Calculated properties

Pb3S2Te (Immm) was studied in r²SCAN (remark: doubtful), where its electron effective mass equals 0.17 m_0. Within r²SCAN, NbCo2 (I41/amd) is found to have a density of electronic states g(E) within roughly 0.4 eV on either side of the Fermi level of 0.685 states/eV per atom.